DFT-PBEsol predicts that scandium nickel germanide (ScNiGe) (P63mc, #186) has a V/N of 15.2 A^3/atom.

DFT-r2SCAN gives intermetallic Ir5Pt (Cmmm, #65) ((001) plane strained biaxially by +2%, remaining dimensions unchanged) a mean density of states in a window of roughly ±0.2 eV centred on EF of 1.028 states/eV per atom, a strain energy of 27.56 meV/atom and a mean in-plane stress σ∥ (positive = tensile) of 14.48 GPa.

vdW-DF3-opt1 gives intermetallic V3Cu2 (I4/mmm, #139) (P = 9 GPa) a V/N of 11.8 A^3/atom.

DFT-HSE06 gives Ba2ZnCd3Al2Si2 (C2, #5) a V/N of 24.0 A^3/atom.

rVV10 predicts that iron sulfide (FeS) (P4/nmm, #129) has a mean density of states in a window of roughly ±0.4 eV centred on EF of 0.718 states/eV per atom.

DFT-r2SCAN predicts that intermetallic Zr2RuZn2 (I4/mmm, #139) has a theoretical density of 7.921 g/cm3, a nearest-neighbor distance averaged over all atoms of 2.718 Å, a cell length a of 3.135 Å, a length of lattice vector c of 17.67 Å and a ⟨d⟩ from the Zr site to its 14 NNs of 3.038 Å.

DFT-PBEsol gives intermetallic MgInZr8Au2 (I4/mmm, #139) an elastic tensor component C33 of 130.8 GPa, an elastic tensor component C44 of 62.55 GPa, a polycrystalline Poisson's ratio ν (Hill average) of 0.343, a polycrystalline longitudinal sound velocity of 4.206 km/s, a shear sound speed (polycrystalline) of 2.058 km/s and a θD^el of 248.7 K.

DFT-HSE06 predicts that TiAg2In (P4mm) has a mean density of states in a window of roughly ±0.2 eV centred on EF of 0.459 states/eV per atom and a ⟨vF⟩ of 5.193 10⁵ m/s.

DFT-PBEsol predicts that magnesium tungsten aluminum carbide (MgW4AlC2) (P-6m2, #187) has an elastic tensor component C33 of 320.6 GPa, an elastic tensor component C44 of 129.1 GPa, a polycrystalline Poisson's ratio ν (Hill average) of 0.251, a polycrystalline longitudinal sound velocity of 5.279 km/s, a shear sound speed (polycrystalline) of 3.046 km/s and a θD^el of 422.4 K.

PBEsol+DMFT gives V4AuC2S (P-6m2, #187) a highest long-lived on-site d-electron moment in the paramagnetic (PM) phase of 0.197 μB, an instantaneous d-shell moment (maximum over sites) of 1.808 μB and a quasiparticle mass enhancement of 1.218.

HISS+SOC gives Ta2Cu2Si2AsP (P4mm, #99) a mean density of states in a window of roughly ±0.2 eV centred on EF of 0.248 states/eV per atom.

DFT-PBEsol gives wurtzite MgTe (P63mc) a lowest q = 0 optical phonon frequency ν_opt (minus sign if imaginary) of 36.46 1/cm, an ε∞ (isotropic average) of 5.596, an isotropically averaged refractive index n(λ → ∞) of 2.366 and a refractive index difference ne − no of 0.026.